w-aluminum nitride, Au_Al defect by r2SCAN with HSE06 band edges (remark: spin-orbit coupling matters here, and is left out; less sure for a partly filled d or f shell; the host's gap may be too narrow) → (2+/1+) thermodynamic transition level above the valence band edge 0.30 eV, (2+/1+) thermodynamic transition level below the conduction band edge 5.30 eV, (1+/0) thermodynamic transition level above the valence band edge 1.42 eV, (1+/0) thermodynamic transition level below the conduction band edge 4.18 eV, (0/1−) thermodynamic transition level above the valence band edge 2.20 eV, (0/1−) thermodynamic transition level below the conduction band edge 3.40 eV
bare α-Al2O3 (0001) substrate, N atom (bonded to 2 N, and to Al of the surface) of intact adsorbed benzotriazole, at a coverage of 0.73/nm² by r2SCAN ΔSCF on r2SCAN+rVV10 geometries (remark: its lab check passed, but had no case like this) → BE(N 1s) relative to E_vac of the surface prior to adsorption (single-line experimental calibration) 406.32 eV
amorphous SiO2 with 4.1 OH per nm², In atom (bonded to 3 O of the surface) of the adsorbed product of the step O-H* + (O)2InMe* → (O)3In* + CH4 (earlier: InMe3 binds at O-H and loses Me as CH4, then the grafted group loses Me as CH4 to another O-H), coverage 0.69 per nm² by HSE06 ΔSCF on r2SCAN+rVV10 geometries (remark: its lab check passed, but had no case like this; one small patch, and a learned potential made the glass; the surface is metastable, as it has a lower form; its calibration, in a metal, may not carry over; the product may have lower forms) → BE(In 3d5/2) relative to E_vac of the surface prior to adsorption (single-line experimental calibration) 452.41 eV
monoclinic hafnium oxide, Co_Hf defect, spin-polarized, total moment 4 μB at charge state +1 and 5 μB at charge state 0, not the lowest-energy structure but a metastable one at charge state +1 by DD-r2SCAN (remark: the same atoms are lower as another defect; may be a broken-symmetry spin state; the host also self-traps holes; such values missed their lab check) → optical ionization energy (vertical) for hole detrapping from charge +1 2.12 eV